Q: What does r²SCAN give for Fr2ZnFe(CN)6 in Fm-3m?
A: The average Bader charge of Fr is 0.92 e, the average Bader charge of Zn is 1.44 e, the average Bader charge of Fe is 1.04 e, the average Bader charge of C is 0.81 e and the average Bader charge of N is -1.53 e.

Q: What does r²SCAN shifted to the HSE06 gap give for CaCoN3 in C2/m?
A: The index of refraction at 589 nm for light polarized almost perpendicular to the ac-plane is 2.02, the refractive index at 589 nm for light polarized at 10° to a is 2.49 and the n(589 nm) nearly ⊥ ab is 4.18.

Task: estimate the r²SCAN+U result for monoclinic Co2O6PaRb3 in C2/m.
Answer: shortest Co–O bond length 2.20 Å, shortest Pa–O bond length 2.20 Å and shortest Rb–O bond length 2.81 Å

Task: estimate the r²SCAN+rVV10 result for rhombohedral Ba8PtRh3 in R-3m.
Answer: ε_2 at 3 eV excluding the intraband (Drude) term 7.5 and ε_2 at 5 eV excluding the intraband (Drude) term 2.8

Q: What does r²SCAN+U give for monoclinic CrO12P4 in P21?
A: The electron effective mass along an axis tilted 14 degrees from [101] is 48 m0.

Task: estimate the r²SCAN+U result for cubic Fe2Ge3Mn3O12 in Ia-3d.
Answer: mean atomic spin moment of manganese including its induced spin density 5 μ_B and mean atomic spin moment of iron including its induced spin density 5 μ_B

Q: What does r²SCAN give for TiPd12Al3 in P4/mmm?
A: The reflectance at 450 nm is 59 %, the reflectance at 550 nm is 66 %, the reflectance at 633 nm is 65 % and the reflectance at 650 nm is 64 %.

Q: What does r²SCAN give for AgTiO(PO4) in C2/c?
A: The formation energy from the elements is -2.4 eV/atom.

Q: What does r²SCAN give for orthorhombic Au3Cu3Pd2 in Immm?
A: The ε_2 at 0.5 eV excluding the intraband (Drude) term is 55, the ε_2 at 0.75 eV excluding the intraband (Drude) term is 25, the ε_2 at 1 eV excluding the intraband (Drude) term is 21, the ε_2 at 1.25 eV excluding the intraband (Drude) term is 21, the ε_2 at 1.5 eV excluding the intraband (Drude) term is 18 and the ε_2 at 2 eV excluding the intraband (Drude) term is 14.

Q: What does r²SCAN with spin–orbit coupling give for monoclinic MoNa2O12Te4 in C2/c?
A: The spin splitting of the valence band is 0.00 meV, the spin-splitting parameter α of the valence band is 0.00 eV Å, the spin splitting Δ_CB is 0.00 meV and the conduction-band spin-splitting coefficient α is 0.00 eV Å.

Q: What does r²SCAN give for orthorhombic Cs3O5Os in Cmcm?
A: The formation energy from the elements is -1.6 eV/atom.

Task: estimate the r²SCAN result for orthorhombic Ag2AsScSe4 in Imma.
Answer: per-atom electron population of the occupied Ag(4d) states 9.9, occupied Ag 4d band centre relative to the VBM -3.86 eV, per-atom electron population of the occupied Sc(3d) states 1.6, per-atom electron population of the occupied As(4s) states 1.9, occupied As 4s band centre relative to the VBM -10.72 eV and per-atom electron population of the occupied As(4p) states 2.7

Task: estimate the r²SCAN result for AgSb3S5 in C2/m.
Answer: formation energy from the elements -0.3 eV/atom

Q: What does r²SCAN+U give for Ca2CrTaO6 in C2/m?
A: The effective mass of electrons is 0.80 m0.

Q: What does r²SCAN give for tetragonal Al4Pt3SiY2 in P-4m2?
A: The L* value is 79, the a* value is -1, the b* coordinate in CIELAB colour space is 7 and the C*_ab is 7.

Task: estimate the r²SCAN+U result for tetragonal Fe8MnO16Zn3 in P-4m2.
Answer: magnetic moment 0.0 μB per atom

Task: estimate the r²SCAN+U result for tetragonal Fe2La2O7Sr in I4mm.
Answer: C11 276 GPa, C12 95.3 GPa, C13 111 GPa, C33 265 GPa, C44 82.2 GPa and C66 84.3 GPa

Q: What does r²SCAN give for monoclinic Ag5Ca5Zn2 in C2/m?
A: The DOS at the Fermi level is 0.51 per eV per atom.

Q: What does r²SCAN give for orthorhombic IrNiRuTa in Pmmm?
A: The bare plasma frequency ω_pl is 5.23 eV, the rms electron group velocity at E_F is 5.20 ×10⁵ m/s, the ρλ is 10.2 ×10⁻¹⁶ Ω m², the min. plasma freq. is 4.39 eV, the max. plasma freq. is 5.94 eV and the ρλ product along the best axis is 8.00 ×10⁻¹⁶ Ω m².

Q: What does r²SCAN give for the 193Ir Mössbauer resonance in orthorhombic Au3Ba8Ir in C222?
A: The isomer shift (IS) at the Ir site relative to Ir metal is 3.11 mm/s.

Task: estimate the r²SCAN result for orthorhombic Ge7Ru2Sr3 in Cmmm.
Answer: average volume of strontium atoms by Bader partitioning 18.0 Å3, average volume of ruthenium atoms by Bader partitioning 21.4 Å3 and average volume of germanium atoms by Bader partitioning 23.1 Å3

Q: What does r²SCAN give for PuFe2GeC in Cmcm?
A: The DOS at the Fermi level is 0.94 per eV per atom.

Task: estimate the r²SCAN result for tetragonal CaO4RuSr in I4mm.
Answer: unscreened free-electron (Drude) plasma energy 2.51 eV, minimum unscreened plasma energy over polarizations 0.62 eV, energy of the lowest plasmon mode 1.34 eV, transparency window width above the plasmon energy 0.89 eV, solar energy absorption of an opaque layer 73 % and VLT (10 nm film) 82 %

Q: What does r²SCAN+U give for Ba6Mn5O15 in R32?
A: The bulk elastic modulus is 104 GPa.